Computed values

r2SCAN+D3(BJ) gives Cu2SbAsS8 in C2 (on the lattice of Cu2SbPS8) an average nearest-neighbour interatomic distance of 2.205 Å and a mean distance between the arsenic site and the 4 closest atoms of 2.162 Å.
PET-OMAD-S (machine-learned potential) predicts that C3Nb2Ti2 in R3m has an arithmetic mean of the Voigt and Reuss shear moduli of 85.16 GPa, a Young's modulus (Voigt–Reuss–Hill average) of 225.6 GPa, an elastic stiffness c11 of 377.8 GPa, an elastic stiffness c12 of 96.54 GPa, an elastic stiffness c13 of 157.4 GPa and an elastic stiffness c33 of 354.9 GPa.
SCAN+rVV10 gives Cd2MgSe4Zn in R3m a mean atomic volume of 26.2 Å3/atom.
HSE gives Al2As5GaIn2 in I-4m2 a calculated band gap of 1.36 eV.
PET-OMat-S (machine-learned potential) predicts that Ga3PSb2 in P3m1 has an E_f of -0.17 eV/atom.
HSE gives BiNaSeTe in R3m (remark: doubtful) a hole conductivity effective mass (directional harmonic mean) of 0.572 m₀.
r²SCAN predicts that CdHg3Se6Zn2 in P3m1 has a lowest optical phonon frequency at Γ (imaginary shown as negative) of 15.55 cm-1, an average κL at 300 K of 0.784 W/(m K), a κL (⊥ c, 300 K) of 0.963 W/(m K) and an average lattice thermal conductivity of the isotopically pure crystal at 300 K of 0.790 W/(m K).
HISS predicts that SrLaIr4Ge4 in Cmmm has a mean atomic volume of 18.4 Å3/atom.
HSE gives Al5CoY in P4/mmm (+3% uniaxial strain along [100], other dimensions held) a calculated band gap of 0.00 eV.
HSE predicts that AuCuSe4SnZn in I-4 has a mean atomic volume of 24.8 Å3/atom.
GGA-PBEsol predicts that IrMgPtTi in I-4m2 has an elastic Debye temperature θD of 363.3 K.
GGA-PBEsol predicts that AgPS in Pnma has a D(E) averaged from about 0.4 eV below to about 0.4 eV above EF of 0.072 states/eV per atom.